DFT results

According to r²SCAN, a Co_Ni center in MgNi2P2 (magnesium nickel phosphide) in I4/mmm (1 of 10 replaced) has an energy of substitution of 0.19 eV.
According to rev-vdW-DF2, a Ge_Cu center in Pt-Cu-Al compound Pt2CuAl in P4/mmm (1 of 8 replaced) (remark: doubtful: it includes the strain energy of another functional's geometry) has an energy of substitution of 0.72 eV.